First-principles data

1. gaseous TiCl3(OEt), name: trichloro(ethoxo)titanium: CCSD(T)//ωB97X-D3(BJ) (remark: not checked against measurements) vertical IE 11.21 eV, vertical electron affinity 1.35 eV
2. rutile SnO₂(110), hydroxylated with 4.7 terminal OH/nm² and 4.7 bridging OH/nm², reaction O-SnMe3* + H2O → O-SnMe2(OH)* + CH4 (co-reactant's ligand exchange; following O-H* + SnMe4 → O-SnMe3* + CH4; the grafted Sn is bonded to one O of the surface), 1.29 nm² supercell: transition-state theory on r²SCAN+rVV10 (remark: this method missed its lab check on barriers; other bonds change too; sensitive to the slab's thickness) log₁₀ of the rate of crossing the barrier from the gas, per free site, in s⁻¹, at p = 1 Torr and T = 100 °C -7.0, log₁₀ of the rate of crossing the barrier from the gas, per free site, in s⁻¹, at p = 1 Torr and T = 200 °C -5.3, log₁₀ of the rate of crossing the barrier from the gas, per free site, in s⁻¹, at p = 1 Torr and T = 300 °C -4.2, log₁₀ of the rate of crossing the barrier from the gas, per free site, in s⁻¹, at p = 1 Torr and T = 400 °C -3.4, base-10 logarithm of the rate constant (s⁻¹) at 100 °C, with the adsorbed state as the initial state -5.3, base-10 logarithm of the rate constant (s⁻¹) at 200 °C, with the adsorbed state as the initial state -1.7
3. AlHMe2 adsorbed on bare monoclinic ZrO2(-111), associative (non-dissociative) adsorption at 0.75 nm⁻²: r²SCAN+rVV10 shortest adsorbate–surface H–Zr distance 2.07 Å, shortest adsorbate–surface Al–O distance 1.79 Å, largest Al-H bond length change upon adsorption 0.121 Å, largest Al-C bond length change upon adsorption 0.051 Å
4. polar o-HfO₂ co-doped on the cation sublattice with La (3.12%) and V (3.12%), σ = 0, single SQS configuration, Hf₃₀LaVO₆₄: r²SCAN+rVV10 density (ρ) 10.168 g/cm3, effective IR-active phonon frequency 286 cm⁻¹
5. InGaZnO₄:Sn (R3m) at a doping concentration of 4.9×10²⁰ cm⁻³ (4% of Zn replaced), layered Ga/Zn ordering, periodically repeated neutral impurities, r2SCAN lattice of the pure host crystal, spin-orbit coupling not included: LAK on r²SCAN geometries (remark: the same calculation in HSE06 missed its lab check) Burstein–Moss shift of the undoped host at the same electron concentration in the rigid-band approximation 1.119 eV, electron optical mass (pristine host, rigid-band model, same carrier concentration) 0.417 m0, unscreened plasma frequency ħω_p (rigid-band model of the undoped host, same electron density) 1.80 eV
6. Pca2₁ HfO₂ with 12.5% Gd on cation sites, compensated by vacancies on 3.12% of O sites, (111) film, 0% biaxial strain, Hf₂₈Gd₄O₆₂ SQS cell, homogeneous polarization switching via Pbcm with O crossing the cation planes: DFT (PBEsol) (remark: not checked against measurements) ΔEsw (switching barrier) 176.8 meV per formula unit, ΔE(reversed − initial), same dopant site occupancy 24.0 meV per formula unit, spontaneous polarization Ps (half the switched charge along c) 69.4 μC/cm²
7. Ti (space group P6₃/mmc), freestanding 1.07-nm-diameter nanowire oriented along the [0001] direction, 24 atoms per unit cell: DFT (r2SCAN) (remark: magnetic here, unlike the bulk, perhaps spuriously) mean change in bond length after relaxation, relative to the as-cut structure -1.9 %, maximum transverse internuclear separation d_max in the wire 8.7 Å
8. reaction Ti(C6H6)2* → Ti(C6H6)* + C6H6* on Si-terminated C54-TiSi2(111) precovered with 1.7 C6H6 per nm², supercell area of 1.82 nm²: harmonic transition-state theory on r²SCAN+rVV10//rev-vdW-DF2 (remark: the same calculation in rev-vdW-DF2 missed its lab check on clean surfaces' barriers; the path may rise further; only an estimate, as no saddle converged; may be too fast, as any rise to the separated fragments isn't counted) log10 kf(200 °C) in s⁻¹ 5.9, log10 kf(300 °C) in s⁻¹ 7.2, log10 kf(400 °C) in s⁻¹ 8.2